Simulation summary

## H₂(ads) → 2 H(ads) on Ru(10-15) covered with 5.9 C₂H₅ nm⁻², in-plane cell area 1.35 nm²
harmonic transition-state theory on r²SCAN+rVV10//rev-vdW-DF2 results
remark: the same calculation in rev-vdW-DF2 missed its lab check on clean surfaces' barriers; the barrier may be too high, as the path starts above the reactants' lowest state; counts from the reactant's rearranged layer; the top may be too high, as its layer is in a higher form than the reactant's; the search may have missed a lower arrangement of the layer
log10 of the reaction probability per collision from the gas (300 °C, if the layer doesn't block it): -3.2

## reaction Ir(EtCp)(cod)* → Ir(EtCp)* + cod* on Ir(111) precovered with 7.4 O per nm², 1.61 nm² cell, cod: 1,5-cyclooctadiene
harmonic transition-state theory on rev-vdW-DF2 results
remark: this method missed its lab check on clean surfaces' barriers; DFT didn't follow the whole path; may be too fast, as any rise to the separated fragments isn't counted
log10 of the reaction probability per collision from the gas (300 °C, if the layer doesn't block it): -8.7

## HBr* → Br* + H* on Br-precovered Mo(110) (3.6 Br atoms/nm²), in-plane cell area 1.12 nm²
harmonic transition-state theory on RPBE//rev-vdW-DF2 results
remark: any barrier to entering the layer is left out; the saddle is mainly another motion than the bond's breaking
log10 of the reaction probability per collision from the gas (300 °C, if the layer doesn't block it): -3.7

## the reaction Cu(hfac)2* → Cu(hfac)* + hfac* on Al-terminated θ-CuAl2(001) precovered with 2.7 CH3 per nm², 1.83 nm² cell, hfac: hexafluoroacetylacetonate
harmonic transition-state theory on r²SCAN+rVV10//rev-vdW-DF2 results
remark: the same calculation in rev-vdW-DF2 missed its lab check on clean surfaces' barriers; the saddle has no imaginary mode on a rigid slab; the surface itself rearranges; may be too fast, as any rise to the separated fragments isn't counted
log10 of the reaction probability per collision from the gas (300 °C, if the layer doesn't block it): 0.0

## N₂H₄(ads) → NH₂NH(ads) + H(ads) on HfN(100) with mixed Hf/N termination
harmonic transition-state theory on rev-vdW-DF2 results
remark: this method missed its lab check on barriers; the barrier may be too low, as DFT didn't follow the whole path
log10 of the reaction probability per collision from the gas (300 °C): 0.0

## the reaction WO2* → WO* + O* on Si-terminated tetragonal WSi2(112)
harmonic transition-state theory on optB88-vdW//rev-vdW-DF2 results
remark: the same calculation in rev-vdW-DF2 missed its lab check on barriers
log10 of the reaction probability per collision from the gas (300 °C): 0.0

## reaction Rh(C2H4)2(acac)* → Rh(CH3C(O)CHC(CH2)O)(C2H4)2* + H* on Rh(111) precovered with 23.5 B per nm², 1.57 nm² cell, acac: acetylacetonate
harmonic transition-state theory on RPBE//rev-vdW-DF2 results
remark: the layer has a lower arrangement that the search missed; the search may have missed a lower arrangement of the layer
log10 of the reaction probability per collision from the gas (300 °C): -17.7

## AlClI₂(ads) → AlClI(ads) + I(ads) on CoAl(110) with mixed Al/Co termination
harmonic transition-state theory on optB88-vdW//rev-vdW-DF2 results
remark: the same calculation in rev-vdW-DF2 missed its lab check on barriers
log10 of the reaction probability per collision from the gas (300 °C): 0.0

## the reaction MoO2Cl2* → MoO2Cl* + Cl* on Si-terminated tetragonal MoSi2(112) precovered with 4.8 Cl per nm², 1.24 nm² cell
harmonic transition-state theory on RPBE//rev-vdW-DF2 results
remark: the surface itself rearranges; the layer rearranges into a higher form than its reference, and a lower one may exist; may be too fast, as any rise to the separated fragments isn't counted
log10 of the reaction probability per collision from the gas (300 °C, if the layer doesn't block it): -18.0

## reaction SiH2I2* → SiH2I* + I* on Si-terminated PtSi(011) (axes b < a < c) precovered with 6.3 Cl per nm², in-plane cell area 1.58 nm²
harmonic transition-state theory on optB88-vdW//rev-vdW-DF2 results
remark: the same calculation in rev-vdW-DF2 missed its lab check on clean surfaces' barriers; the barrier may be too high, as the path starts above the reactants' lowest state; the layer rearranges into a higher form than its reference, and a lower one may exist
log10 of the reaction probability per collision from the gas (300 °C, if the layer doesn't block it): -16.2

## the reaction Ni(tmeda)Cl2* → Ni(CH3N(CH3)CH2CHN(CH3)CH3)Cl2* + H* on Al/Ni-terminated NiAl(110) precovered with 12.2 Al per nm², 1.64 nm² cell, tmeda: tetramethylethylenediamine
harmonic transition-state theory on RPBE//rev-vdW-DF2 results
remark: the surface itself rearranges; only an estimate, as no saddle converged; may be too fast, as any rise to the separated fragments isn't counted; may be bound too weakly, as this method favours another spin
log10 of the reaction probability per collision from the gas (300 °C): -5.5

## reaction RuO4* → RuO3* + O* on Al-terminated RuAl(100) precovered with 2.8 CH3CH(CH2)CH3 per nm², in-plane cell area 1.07 nm²
harmonic transition-state theory on r²SCAN+rVV10//rev-vdW-DF2 results
remark: the same calculation in rev-vdW-DF2 missed its lab check on clean surfaces' barriers; the barrier may be too high, as the path starts above the reactants' lowest state; no saddle, and the path may rise further; may be too fast, as any rise to the separated fragments isn't counted
log10 of the reaction probability per collision from the gas (300 °C, if the layer doesn't block it): 0.0

## reaction Ti(N(CH3)2)4* → Ti(N(CH3)2)3* + N(CH3)2* on Si-terminated C54-TiSi2(111) precovered with 17.6 Ti per nm², in-plane cell area 1.82 nm²
harmonic transition-state theory on rev-vdW-DF2 results
remark: this method missed its lab check on clean surfaces' barriers; the barrier may be too high, as the path starts above the reactants' lowest state; the program warned about an electronic state; may be too fast, as any rise to the separated fragments isn't counted
log10 of the reaction probability per collision from the gas (300 °C): 0.0